DFT results

[r²SCAN] alpha-quartz silica, nearest-neighbor N_O–Zr_Si pair, lowest-energy configuration for each charge state (remark: depends on the cell's size; not checked against measurements): linear pressure coefficient of ε(+2/+1) − E_VBM = 43 meV/GPa, pressure coefficient of the (+2/+1) transition level relative to the conduction band, as depth below the CBM = 50 meV/GPa